| Formula | Space group | Case | Functional | Remark | Result | measured |
|---|---|---|---|---|---|---|
| cubic Laves phase Cr2Nb | - | nickel-on-niobium substitution (NiNb), on 1 of 8 sublattice sites | r2SCAN | - | density of states within about 0.4 eV of the Fermi level 0.942 states/eV per atom | - |
| ScSeS | P-1 | neutral Se vacancy, 36-atom cell, from the pure elements | r2SCAN+D3(BJ) | doubtful: it includes the strain energy of another functional's geometry | defect formation energy 0.37 eV | - |
| stannite-type CdCu2SiTe4 | - | - | TPSSh | - | theoretical widest gap near the Fermi level 1.101 eV; theoretical gap between filled and empty levels 1.101 eV | - |
| RbMgIrCl6 | P312 | - | HSE06 | - | energy of formation -1.47 eV/atom | - |
| Ti4Sc4Si3Ge | I4mm, No. 107 | - | WC | doubtful: it includes the strain energy of another functional's geometry | energy of formation -0.75 eV/atom | - |
| Hf3ScC2S2 | P3m1, No. 156 | - | PBEsol | - | bulk modulus 173 GPa | - |
| Ga4AlAsSb4 | Imm2 | neutral Al-on-Ga antisite (site 3 of 4), 50-atom cell | HISS+SOC | - | theoretical widest gap near the Fermi level 1.067 eV; theoretical gap between filled and empty levels 1.067 eV | - |
| Mg2CaS3(010) | Immm, No. 71 | d_slab = 13.5 Å | HSE06 | - | theoretical smallest direct gap 4.152 eV | - |
| ZnBeI4 | C2, No. 5 | tellurium-on-iodine substitution (TeI), on 1 of 24 sublattice sites | HSE06+D3 | - | lattice constant a 6.157 Å; lattice constant b 6.415 Å; lattice constant c 11.70 Å; mean distance from the doped site to its 2 nearest neighbours 2.519 Å; change in volume per atom -0.979 % | - |
| Cs3InBr4 | I4/mmm | - | HSE06 | - | density 3.709 g/cm³; mean distance to the nearest neighbour 3.498 Å; lattice constant a 7.210 Å; lattice constant c 14.35 Å; mean distance from Cs to its 6 nearest neighbours 3.630 Å | - |
| CuAg4(110) | P4/mmm, No. 123 | d_slab = 4.0 Å | LDA | - | work function 4.74 eV | - |
| ferroelectric LiTaO3 | R3c | Ga substituting for Ta, 25% Ga | SOGGA11-X | - | theoretical widest gap near the Fermi level 3.223 eV; theoretical gap between filled and empty levels 1.712 eV; net spin moment of the cell 2 μB; largest spin moment on one atom 0.581 μB | undoped LiTaO3 (R3c): band gap = 4.7 eV |